Relaxed structures from a DFT study of these cases:
- an O vacancy with added 2 H near the interface of SiO2 on the polar faces of 4H-SiC
- an O vacancy near the interface of SiO2 on the polar faces of 4H-SiC

They can include metastable forms and reference structures, such as a clean host or a free molecule. Learned potentials proposed many of the starting structures, and made any amorphous part.

A periodic cell (C91H10O62Si120, charge +2), relaxed in r2SCAN:
283
Lattice="11.0972 0 0 -0.4268 11.089 0 -0.8096 0.6209 25.9901" pbc="T T T"
C 4.073 4.643 0.506
C 3.185 7.635 0.625
C 7.971 1.05 0.732
C 4.94 1.643 0.65
C 0.985 5.311 0.727
C 6.168 6.872 0.701
C 8.281 9.042 0.687
C 10.861 0.122 0.761
C 1.895 2.391 0.758
C 10.022 3.065 0.782
C 7.043 3.899 0.777
C 9.193 6.077 0.814
C 0.192 8.298 0.797
C 5.315 9.827 0.778
C 2.328 10.568 0.752
Si 3.633 2.906 1.236
Si 2.765 5.863 1.169
Si 6.606 2.185 1.346
Si 5.75 5.139 1.297
Si 7.864 7.333 1.346
Si 4.889 8.096 1.332
Si 1.905 8.827 1.338
Si 7.042 10.332 1.27
Si 1.469 0.67 1.376
Si 0.616 3.589 1.382
Si 8.746 4.328 1.391
Si -0.215 6.595 1.433
Si 9.991 9.509 1.371
Si 4.042 11.05 1.36
Si 9.642 1.375 1.492
C 2.758 5.853 3.126
C 6.602 2.16 3.235
C 3.626 2.908 3.164
C 5.736 5.121 3.197
C 7.883 7.33 3.232
C 4.885 8.082 3.217
C 1.911 8.815 3.229
C 7.041 10.321 3.191
C 4.041 11.045 3.241
C 1.475 0.678 3.258
C 9.609 1.398 3.329
C 0.625 3.619 3.263
C 8.743 4.366 3.265
C -0.215 6.582 3.288
C 10.006 9.531 3.255
Si 5.316 3.396 3.84
Si 2.347 4.136 3.819
Si 4.455 6.351 3.821
Si 1.503 7.082 3.848
Si 6.598 8.581 3.833
Si 6.177 0.438 3.857
Si 3.19 1.188 3.854
Si 0.217 1.905 3.917
Si 8.305 2.642 3.888
Si 10.452 4.854 3.89
Si 7.445 5.605 3.852
Si 9.588 7.815 3.885
Si 3.612 9.316 3.862
Si 0.625 10.036 3.875
Si 8.733 10.761 3.894
C 5.316 3.39 5.746
C 2.346 4.136 5.737
C 7.446 5.606 5.749
C 4.457 6.353 5.73
C 6.593 8.576 5.739
C 6.173 0.427 5.756
C 3.187 1.183 5.763
C 0.204 1.908 5.798
C 8.301 2.642 5.774
C 10.447 4.861 5.775
C 1.497 7.085 5.75
C 9.588 7.819 5.773
C 3.609 9.314 5.763
C 0.624 10.041 5.776
C 8.728 10.766 5.781
Si 1.484 0.679 6.402
Si 9.582 1.406 6.385
Si 6.589 2.148 6.375
Si 3.615 2.904 6.383
Si 0.643 3.64 6.381
Si 8.731 4.372 6.371
Si 5.732 5.121 6.357
Si 2.765 5.855 6.379
Si -0.213 6.591 6.371
Si 7.868 7.338 6.36
Si 4.886 8.077 6.367
Si 1.909 8.81 6.388
Si 10.014 9.544 6.396
Si 7.018 10.288 6.391
Si 4.038 11.037 6.387
C 5.727 5.123 8.249
C 7.863 7.344 8.245
C 1.478 0.683 8.303
C 9.578 1.403 8.268
C 6.582 2.14 8.267
C 3.612 2.899 8.292
C 0.643 3.64 8.269
C 8.732 4.369 8.258
C 2.759 5.855 8.287
C -0.212 6.598 8.258
C 4.884 8.076 8.272
C 1.904 8.812 8.291
C 10.012 9.551 8.292
C 7.015 10.291 8.294
C 4.033 11.034 8.294
Si 6.992 3.872 8.838
Si 9.163 6.125 8.827
Si 7.874 0.931 8.912
Si 4.882 1.666 8.935
Si 1.909 2.414 8.927
Si 10.038 3.119 8.853
Si 4.033 4.623 8.916
Si 1.053 5.36 8.911
Si 6.163 6.843 8.884
Si 3.184 7.58 8.916
Si 0.194 8.318 8.909
Si 8.3 9.058 8.899
Si 5.306 9.796 8.916
Si 2.33 10.538 8.919
Si -0.663 11.28 8.913
C 10.045 3.107 10.729
C 6.982 3.864 10.698
C 9.161 6.129 10.684
C 7.874 0.933 10.841
C 1.904 2.423 10.848
C 4.034 4.626 10.835
C 1.047 5.357 10.831
C 6.162 6.841 10.792
C 3.181 7.584 10.833
C 0.182 8.319 10.823
C 8.298 9.055 10.807
C 5.303 9.795 10.833
C 2.322 10.542 10.823
C -0.67 11.291 10.827
C 4.877 1.667 10.876
Si 8.727 4.367 11.111
Si 1.472 0.693 11.43
Si 6.6 2.183 11.447
Si 5.766 5.105 11.395
Si -0.261 6.574 11.401
Si 7.88 7.305 11.378
Si 1.889 8.819 11.432
Si 10.001 9.569 11.415
Si 7.017 10.28 11.419
Si 9.58 1.439 11.452
Si 3.598 2.919 11.501
Si 0.599 3.636 11.46
Si 2.758 5.859 11.457
Si 4.892 8.067 11.454
Si 4.019 11.017 11.473
C 8.733 4.351 12.842
C 1.475 0.695 13.31
C 5.808 5.093 13.291
C -0.289 6.551 13.313
C 7.901 7.275 13.284
C 1.866 8.82 13.322
C 9.992 9.596 13.346
C 7.01 10.262 13.326
C 6.612 2.19 13.395
C 0.552 3.641 13.427
C 2.772 5.876 13.375
C 4.904 8.057 13.409
C 4.019 10.999 13.417
C 9.569 1.467 13.504
C 3.576 2.941 13.482
Si 7.626 5.448 13.81
Si 9.589 7.823 13.835
Si 6.169 0.434 13.917
Si 8.339 2.908 13.906
Si 10.186 4.811 13.869
Si 4.539 6.302 13.937
Si 1.415 7.09 13.914
Si 6.642 8.493 13.939
Si 0.62 10.07 13.934
Si 8.675 10.804 13.908
Si 3.173 1.173 13.976
Si 0.229 1.9 14.024
Si 5.339 3.426 13.979
Si 2.233 4.215 14.043
Si 3.557 9.234 14.026
C 8.705 4.433 15.172
H 1.251 7.168 15.363
O 9.562 7.991 15.477
O 3.006 1.052 15.632
O 5.497 3.626 15.624
O 4.767 6.165 15.582
O 6.954 8.437 15.602
O 0.66 10.251 15.604
O 5.808 11.452 15.56
O 0.466 1.7 15.705
O 1.955 4.514 15.666
O 3.35 8.986 15.651
O 8.352 10.543 15.795
Si 1.574 0.584 16.238
Si 8.419 8.841 16.194
H 8.681 4.475 16.259
Si 5.154 4.911 16.544
Si 6.948 11.257 16.646
Si 2.373 5.188 17.075
O 2.475 6.794 17.113
Si 3.132 8.278 17.094
O 7.811 1.595 17.212
H -0.497 1.874 17.186
O 3.825 4.566 17.421
H 4.772 2.154 17.577
O 6.21 5.242 17.724
O 4.61 8.219 17.744
O 8.801 8.819 17.729
O 6.462 10.219 17.763
O 1.774 0.51 17.883
O 2.129 9.141 18.037
O 10.272 1.631 18.069
O 1.446 4.66 18.31
Si 8.783 2.113 18.426
O 8.687 3.724 18.562
Si 5.715 9.014 18.59
H 2.316 1.8 18.681
O 8.972 6.386 18.748
Si 4.549 2.41 18.991
Si 8.443 7.889 19.006
Si 1.517 10.306 18.956
O 6.825 7.952 19.089
O 2.807 2.546 19.175
Si 5.802 5.178 19.331
Si 8.658 5.011 19.553
O 0.088 10.03 19.628
O 5.135 3.723 19.652
Si 1.755 3.832 19.656
H 4.861 6.21 19.745
O 5.003 1.154 19.849
O 8.254 1.378 19.756
O 4.99 9.65 19.86
O 2.561 10.686 20.141
O 0.461 3.06 20.185
O 7.178 5.193 20.176
O 9.117 8.54 20.295
Si 4.143 10.837 20.522
O 9.724 4.836 20.741
Si -0.954 9.667 20.834
O 2.447 4.644 20.862
Si 8.708 1.124 21.295
O 9.28 10.939 21.321
Si -0.54 3.603 21.375
O 1.062 6.671 21.741
O 9.559 2.422 21.754
O -0.141 9.019 22.06
O 4.548 10.868 22.066
O 7.367 0.967 22.184
Si 1.68 5.247 22.204
O 0.453 4.197 22.517
Si 0.234 7.625 22.772
Si 5.643 11.572 23.054
O 9.991 6.806 23.201
O 2.577 5.519 23.499
O 5.244 1.585 23.853
O 1.192 7.896 24.041
O 8.868 4.464 24.081
O 4.117 3.704 24.219
O 6.147 10.611 24.223
O 9.795 2.051 24.32
O 5.103 5.995 24.313
O 3.967 8.197 24.262
O 6.707 8.238 24.281
O 2.397 10.12 24.32
O 8.703 10.41 24.317
O 0.009 11.24 24.326
O 2.639 1.584 24.356
Si 9.606 5.887 24.478
Si 3.71 5.181 24.626
Si 4.082 2.213 24.765
Si 5.345 7.518 24.827
Si 2.473 8.57 24.771
Si 7.322 9.679 24.822
Si 1.51 11.322 24.9
Si 9.646 11.64 24.891
Si 8.818 3.134 25.048
O 7.47 2.139 25.318
O -0.073 5.679 25.282
O 8.558 6.763 25.353
H 1.004 3.024 25.652
H 6.269 4.509 25.672
H -0.639 8.871 25.691
H 4.473 10.458 25.674

A periodic cell (C91H10O62Si120, charge +2), relaxed in r2SCAN:
283
Lattice="11.0972 0 0 -0.4268 11.089 0 -0.8096 0.6209 25.9901" pbc="T T T"
C 4.073 4.642 0.503
C 3.185 7.634 0.624
C 7.971 1.049 0.732
C 4.94 1.643 0.651
C 0.986 5.31 0.726
C 6.169 6.871 0.7
C 8.283 9.04 0.69
C 10.861 0.12 0.761
C 1.895 2.39 0.757
C 10.023 3.063 0.783
C 7.043 3.898 0.776
C 9.194 6.075 0.812
C 0.193 8.297 0.798
C 5.315 9.826 0.778
C 2.328 10.567 0.751
Si 3.634 2.906 1.234
Si 2.766 5.862 1.167
Si 6.606 2.184 1.345
Si 5.75 5.138 1.294
Si 7.864 7.332 1.346
Si 4.89 8.095 1.331
Si 1.905 8.826 1.337
Si 7.043 10.331 1.269
Si 1.47 0.669 1.375
Si 0.616 3.588 1.381
Si 8.747 4.327 1.389
Si -0.214 6.594 1.432
Si 9.992 9.508 1.371
Si 4.043 11.05 1.36
Si 9.642 1.374 1.492
C 2.758 5.853 3.125
C 6.602 2.16 3.235
C 3.626 2.908 3.164
C 5.736 5.12 3.196
C 7.884 7.329 3.232
C 4.885 8.082 3.217
C 1.912 8.814 3.229
C 7.041 10.321 3.191
C 4.041 11.044 3.241
C 1.476 0.677 3.258
C 9.609 1.398 3.329
C 0.625 3.619 3.263
C 8.743 4.366 3.264
C -0.214 6.581 3.288
C 10.006 9.53 3.256
Si 5.316 3.396 3.839
Si 2.347 4.136 3.818
Si 4.455 6.351 3.819
Si 1.503 7.082 3.847
Si 6.598 8.58 3.832
Si 6.177 0.438 3.857
Si 3.19 1.188 3.853
Si 0.217 1.905 3.917
Si 8.305 2.642 3.887
Si 10.452 4.854 3.889
Si 7.445 5.604 3.85
Si 9.589 7.814 3.884
Si 3.612 9.316 3.861
Si 0.625 10.036 3.874
Si 8.733 10.76 3.894
C 5.316 3.39 5.746
C 2.346 4.136 5.737
C 7.446 5.606 5.748
C 4.457 6.353 5.73
C 6.593 8.575 5.738
C 6.173 0.427 5.756
C 3.186 1.183 5.763
C 0.204 1.908 5.798
C 8.301 2.642 5.774
C 10.447 4.861 5.775
C 1.496 7.085 5.75
C 9.588 7.819 5.773
C 3.609 9.314 5.763
C 0.625 10.041 5.777
C 8.728 10.766 5.782
Si 1.484 0.68 6.401
Si 9.582 1.406 6.384
Si 6.589 2.148 6.374
Si 3.615 2.904 6.382
Si 0.643 3.64 6.38
Si 8.731 4.372 6.37
Si 5.732 5.121 6.356
Si 2.765 5.856 6.378
Si -0.213 6.591 6.37
Si 7.868 7.338 6.359
Si 4.886 8.077 6.366
Si 1.909 8.81 6.388
Si 10.014 9.544 6.395
Si 7.018 10.288 6.39
Si 4.038 11.037 6.386
C 5.726 5.124 8.249
C 7.863 7.345 8.245
C 1.478 0.684 8.304
C 9.578 1.404 8.269
C 6.582 2.14 8.267
C 3.612 2.9 8.293
C 0.643 3.641 8.27
C 8.731 4.37 8.258
C 2.759 5.856 8.287
C -0.212 6.599 8.258
C 4.884 8.076 8.272
C 1.903 8.812 8.292
C 10.012 9.552 8.292
C 7.015 10.292 8.294
C 4.033 11.034 8.294
Si 6.992 3.873 8.837
Si 9.163 6.126 8.827
Si 7.873 0.931 8.911
Si 4.881 1.667 8.934
Si 1.909 2.414 8.927
Si 10.037 3.12 8.853
Si 4.033 4.623 8.916
Si 1.052 5.361 8.91
Si 6.162 6.843 8.884
Si 3.184 7.58 8.915
Si 0.194 8.319 8.909
Si 8.299 9.058 8.898
Si 5.306 9.796 8.915
Si 2.329 10.538 8.919
Si -0.664 11.281 8.912
C 10.045 3.108 10.729
C 6.981 3.865 10.698
C 9.161 6.13 10.684
C 7.873 0.933 10.841
C 1.903 2.423 10.849
C 4.033 4.627 10.836
C 1.047 5.359 10.831
C 6.162 6.842 10.791
C 3.18 7.585 10.835
C 0.181 8.32 10.824
C 8.297 9.056 10.807
C 5.303 9.796 10.833
C 2.321 10.542 10.824
C -0.67 11.292 10.829
C 4.876 1.668 10.876
Si 8.726 4.369 11.111
Si 1.472 0.693 11.429
Si 9.578 1.44 11.449
Si 6.599 2.184 11.447
Si 5.765 5.106 11.395
Si -0.262 6.574 11.401
Si 7.88 7.306 11.377
Si 1.888 8.819 11.432
Si 10 9.569 11.415
Si 7.017 10.281 11.419
Si 3.597 2.92 11.5
Si 0.599 3.639 11.458
Si 2.758 5.86 11.459
Si 4.892 8.068 11.454
Si 4.019 11.017 11.471
C 8.732 4.352 12.841
C 1.475 0.696 13.316
C 5.808 5.094 13.289
C -0.29 6.552 13.314
C 7.9 7.276 13.284
C 1.864 8.821 13.324
C 9.99 9.598 13.349
C 7.009 10.263 13.326
C 6.611 2.191 13.394
C 0.552 3.646 13.425
C 2.772 5.877 13.377
C 4.904 8.057 13.408
C 4.019 10.999 13.417
C 9.566 1.468 13.504
C 3.575 2.943 13.482
Si 7.624 5.449 13.81
Si 9.587 7.822 13.836
Si 6.17 0.435 13.918
Si 8.336 2.911 13.907
Si 10.183 4.813 13.869
Si 4.54 6.303 13.941
Si 1.414 7.088 13.916
Si 6.641 8.494 13.94
Si 0.616 10.066 13.931
Si 8.671 10.805 13.912
Si 3.179 1.177 13.968
Si 0.223 1.909 14.008
Si 5.34 3.428 13.98
Si 3.558 9.233 14.024
Si 2.233 4.218 14.051
C 8.703 4.434 15.172
H 1.249 7.17 15.365
O 9.561 7.994 15.478
O 3.011 1.052 15.635
O 5.495 3.629 15.621
O 4.773 6.169 15.582
O 6.952 8.436 15.602
O 3.345 8.981 15.649
O 0.653 10.253 15.617
O 5.806 11.452 15.559
O 0.465 1.718 15.699
O 1.956 4.513 15.672
O 8.35 10.542 15.792
Si 1.566 0.599 16.185
Si 8.416 8.841 16.196
H 8.678 4.476 16.259
Si 5.157 4.912 16.548
Si 6.942 11.258 16.65
Si 2.365 5.173 17.098
O 2.462 6.788 17.118
Si 3.128 8.263 17.085
O 7.816 1.592 17.211
H -0.512 1.904 17.179
O 3.83 4.576 17.422
H 4.756 2.124 17.594
O 6.221 5.24 17.717
O 8.802 8.819 17.731
O 4.592 8.227 17.757
O 6.459 10.213 17.758
O 1.785 0.521 17.9
O 2.105 9.155 18.002
O 10.275 1.615 18.052
O 1.445 4.642 18.324
H 2.094 1.399 18.365
Si 8.788 2.107 18.428
O 8.706 3.716 18.555
Si 5.714 9.011 18.593
O 8.98 6.384 18.742
Si 4.465 2.402 18.996
Si 8.44 7.88 19.002
Si 1.528 10.233 19.021
O 6.822 7.942 19.075
O 2.799 2.524 19.152
Si 5.81 5.14 19.328
Si 8.671 5.005 19.548
O 5.174 3.681 19.631
Si 1.797 3.752 19.643
O 0.074 10.019 19.628
H 4.87 6.174 19.744
O 8.268 1.362 19.755
O 4.97 1.143 19.852
O 5.006 9.644 19.872
O 0.466 3.033 20.187
O 7.191 5.184 20.168
O 2.568 10.62 20.178
O 9.102 8.538 20.296
Si 4.161 10.833 20.535
O 9.738 4.834 20.733
Si -0.972 9.656 20.849
O 2.445 4.617 20.858
Si 8.712 1.129 21.3
O 9.283 10.938 21.333
Si -0.526 3.597 21.362
O 1.071 6.664 21.735
O 9.555 2.428 21.754
O -0.138 9.006 22.055
O 4.561 10.852 22.08
O 7.371 0.966 22.187
Si 1.687 5.229 22.184
O 0.451 4.195 22.517
Si 0.243 7.609 22.767
Si 5.65 11.572 23.062
O 9.995 6.8 23.199
O 2.577 5.511 23.49
O 5.244 1.582 23.856
O 1.195 7.891 24.039
O 8.863 4.464 24.085
O 4.126 3.704 24.223
O 6.155 10.617 24.235
O 9.792 2.048 24.32
O 5.102 5.996 24.312
O 3.969 8.201 24.262
O 6.708 8.239 24.281
O 2.396 10.119 24.319
O 8.709 10.403 24.32
O 0.01 11.24 24.325
O 2.64 1.585 24.357
Si 9.608 5.884 24.476
Si 3.708 5.18 24.617
Si 4.084 2.213 24.765
Si 5.345 7.518 24.825
Si 2.474 8.569 24.769
Si 7.326 9.676 24.825
Si 1.511 11.323 24.9
Si 9.648 11.638 24.892
Si 8.817 3.133 25.048
O 7.469 2.139 25.319
O -0.073 5.675 25.283
O 8.563 6.765 25.352
H 1.004 3.023 25.652
H 6.269 4.507 25.671
H -0.638 8.87 25.692
H 4.473 10.457 25.675

A periodic cell (C91H10O62Si120, charge +3, net moment 1 μB), relaxed in r2SCAN:
283
Lattice="11.0972 0 0 -0.4268 11.089 0 -0.8096 0.6209 25.9901" pbc="T T T"
C 4.077 4.64 0.511
C 4.937 1.643 0.65
C 3.188 7.63 0.631
C 7.971 1.042 0.732
C 0.986 5.305 0.725
C 6.169 6.867 0.703
C 8.276 9.042 0.675
C 2.329 10.56 0.748
C 10.862 0.117 0.758
C 1.897 2.386 0.755
C 10.023 3.058 0.781
C 7.044 3.893 0.776
C 9.193 6.071 0.812
C 0.191 8.293 0.795
C 5.317 9.823 0.771
Si 3.633 2.904 1.234
Si 2.767 5.858 1.167
Si 6.606 2.18 1.34
Si 5.752 5.135 1.296
Si 7.864 7.331 1.338
Si 4.892 8.092 1.329
Si 1.905 8.821 1.335
Si 7.042 10.328 1.267
Si 1.471 0.664 1.369
Si 0.616 3.583 1.378
Si 8.747 4.323 1.388
Si -0.215 6.589 1.428
Si 9.988 9.504 1.362
Si 4.042 11.046 1.352
Si 9.642 1.369 1.49
C 2.757 5.847 3.126
C 6.601 2.154 3.233
C 3.626 2.903 3.164
C 5.736 5.116 3.197
C 7.883 7.326 3.228
C 4.886 8.078 3.216
C 1.91 8.809 3.228
C 7.04 10.315 3.19
C 4.041 11.039 3.237
C 1.475 0.671 3.255
C 9.608 1.392 3.329
C 0.625 3.613 3.261
C 8.742 4.36 3.264
C -0.215 6.576 3.286
C 10.003 9.525 3.251
Si 3.19 1.182 3.846
Si 5.316 3.39 3.834
Si 2.346 4.13 3.814
Si 7.445 5.6 3.845
Si 4.454 6.346 3.815
Si 1.502 7.076 3.842
Si 6.598 8.575 3.827
Si 6.176 0.432 3.85
Si 0.217 1.899 3.911
Si 8.304 2.636 3.882
Si 10.451 4.848 3.884
Si 9.588 7.809 3.877
Si 3.611 9.311 3.855
Si 0.623 10.03 3.867
Si 8.732 10.755 3.888
C 5.315 3.384 5.744
C 2.345 4.13 5.736
C 7.445 5.6 5.747
C 4.456 6.347 5.729
C 1.495 7.078 5.749
C 6.592 8.569 5.737
C 6.171 0.421 5.754
C 3.185 1.176 5.76
C 0.203 1.901 5.796
C 8.299 2.635 5.772
C 10.446 4.855 5.773
C 9.587 7.812 5.771
C 3.608 9.308 5.761
C 0.622 10.034 5.774
C 8.726 10.759 5.779
Si 5.731 5.115 6.348
Si 1.483 0.672 6.392
Si 9.581 1.399 6.375
Si 6.587 2.142 6.365
Si 3.613 2.897 6.374
Si 0.641 3.633 6.371
Si 8.73 4.366 6.362
Si 2.764 5.848 6.371
Si -0.214 6.585 6.362
Si 7.867 7.332 6.352
Si 4.885 8.07 6.358
Si 1.907 8.803 6.379
Si 10.012 9.536 6.387
Si 7.016 10.281 6.381
Si 4.037 11.03 6.377
C 5.724 5.116 8.247
C 7.861 7.337 8.243
C 1.477 0.676 8.301
C 9.576 1.397 8.266
C 6.579 2.133 8.265
C 3.61 2.891 8.29
C 0.642 3.634 8.266
C 8.729 4.363 8.256
C 2.757 5.847 8.284
C -0.214 6.59 8.255
C 4.882 8.068 8.27
C 1.902 8.804 8.29
C 10.008 9.543 8.29
C 7.011 10.284 8.292
C 4.031 11.026 8.292
Si 10.036 3.114 8.842
Si 6.99 3.866 8.828
Si 9.161 6.119 8.819
Si 7.87 0.923 8.897
Si 4.878 1.659 8.922
Si 1.907 2.407 8.916
Si 4.03 4.615 8.908
Si 1.051 5.354 8.901
Si 6.16 6.834 8.875
Si 3.182 7.57 8.906
Si 0.192 8.309 8.897
Si 8.294 9.05 8.887
Si 5.303 9.788 8.904
Si 2.328 10.529 8.908
Si -0.665 11.273 8.898
C 10.045 3.103 10.724
C 6.98 3.857 10.694
C 9.158 6.124 10.682
C 7.869 0.924 10.838
C 1.9 2.415 10.846
C 4.03 4.615 10.836
C 1.045 5.351 10.829
C 6.158 6.832 10.79
C 3.179 7.572 10.83
C 0.179 8.31 10.817
C 8.289 9.048 10.809
C 5.298 9.786 10.837
C 2.32 10.532 10.822
C -0.672 11.283 10.82
C 4.873 1.659 10.877
Si 8.726 4.363 11.102
Si 1.471 0.685 11.413
Si 9.579 1.435 11.421
Si 6.596 2.179 11.423
Si 5.761 5.096 11.386
Si -0.264 6.566 11.393
Si 7.874 7.295 11.37
Si 4.888 8.053 11.446
Si 1.888 8.804 11.418
Si 9.997 9.557 11.391
Si 7.009 10.274 11.403
Si 3.591 2.91 11.494
Si 0.6 3.634 11.45
Si 2.755 5.848 11.454
Si 4.014 11.009 11.456
C 8.731 4.346 12.835
C 1.471 0.682 13.305
C 5.806 5.08 13.285
C -0.292 6.544 13.313
C 7.894 7.267 13.285
C 1.865 8.805 13.311
C 9.982 9.582 13.328
C 6.61 2.186 13.395
C 0.553 3.641 13.428
C 2.771 5.864 13.378
C 4.9 8.043 13.406
C 7 10.259 13.36
C 4.017 10.989 13.439
C 9.565 1.465 13.486
C 3.568 2.926 13.493
Si 6.166 0.441 13.835
Si 7.621 5.437 13.806
Si 9.581 7.81 13.829
Si 8.343 2.908 13.896
Si 10.184 4.806 13.865
Si 4.537 6.287 13.938
Si 1.413 7.075 13.915
Si 6.631 8.467 13.945
Si 0.611 10.045 13.894
Si 8.687 10.806 13.852
Si 3.159 1.163 13.973
Si 0.221 1.902 13.983
Si 5.328 3.425 13.971
Si 3.551 9.206 14.023
Si 2.234 4.212 14.067
C 8.702 4.42 15.169
H 1.255 7.16 15.366
O 9.554 7.987 15.474
O 5.492 3.583 15.624
O 4.792 6.142 15.574
O 6.936 8.425 15.612
O 3.355 8.968 15.649
O 0.623 10.209 15.568
O 6.223 0.467 15.662
O 2.996 0.985 15.659
O 0.445 1.69 15.67
O 1.993 4.499 15.693
O 8.312 10.529 15.838
H 5.546 1.057 16.068
Si 1.521 0.546 16.161
Si 8.405 8.804 16.206
H 8.673 4.463 16.255
Si 5.193 4.897 16.546
Si 7.055 11.22 16.764
H -0.49 2.012 17.095
Si 2.398 5.158 17.128
O 2.462 6.783 17.139
Si 3.121 8.261 17.094
O 7.91 1.578 17.257
O 3.881 4.586 17.447
O 6.298 5.231 17.673
O 8.793 8.835 17.739
O 4.592 8.213 17.756
O 6.423 10.204 17.8
O 1.442 0.454 17.87
O 10.384 1.69 17.996
O 2.121 9.218 17.974
H 0.57 0.956 18.177
O 1.501 4.604 18.352
Si 8.873 2.145 18.471
O 8.815 3.744 18.55
Si 5.699 8.96 18.638
O 9.064 6.426 18.751
Si 4.522 2.383 18.898
Si 8.458 7.895 19.026
Si 1.5 10.259 19.017
O 6.837 7.908 19.068
O 2.96 2.59 19.311
Si 5.922 5.066 19.294
O 5.083 1.001 19.529
O 5.452 3.535 19.53
Si 8.778 5.041 19.555
Si 1.899 3.75 19.697
H 4.913 6.021 19.736
O 0.072 10.018 19.683
O 8.403 1.354 19.767
O 4.985 9.552 19.931
O 7.289 5.202 20.146
O 2.576 10.68 20.122
O 0.555 3.016 20.228
O 9.07 8.593 20.32
Si 4.181 10.851 20.445
O 9.852 4.859 20.72
O 2.486 4.69 20.887
Si -0.974 9.668 20.91
Si 8.768 1.168 21.353
Si -0.439 3.616 21.384
O 9.319 10.968 21.403
O 9.603 2.479 21.764
O 1.076 6.7 21.755
O 4.565 11.036 21.978
O -0.157 9.008 22.107
O 7.397 1.046 22.185
Si 1.723 5.281 22.209
O 0.509 4.22 22.549
Si 0.234 7.607 22.804
Si 5.661 11.633 23.035
O 9.986 6.785 23.201
O 2.599 5.582 23.515
O 5.269 1.607 23.886
O 8.863 4.451 24.08
O 1.173 7.889 24.08
O 6.149 10.596 24.144
O 4.076 3.703 24.208
O 2.647 1.564 24.349
O 9.798 2.04 24.313
O 5.124 5.978 24.327
O 3.966 8.177 24.264
O 6.707 8.232 24.282
O 2.402 10.104 24.314
O 8.7 10.409 24.312
O 0.011 11.226 24.324
Si 9.602 5.869 24.481
Si 3.715 5.187 24.63
Si 4.075 2.218 24.766
Si 5.349 7.507 24.828
Si 2.476 8.557 24.778
Si 7.312 9.682 24.803
Si 1.515 11.307 24.894
Si 9.65 11.632 24.89
Si 8.822 3.122 25.046
O 7.482 2.119 25.319
O -0.076 5.664 25.284
O 8.556 6.751 25.352
H 1.007 3.02 25.649
H 6.272 4.506 25.672
H -0.637 8.864 25.689
H 4.478 10.453 25.666
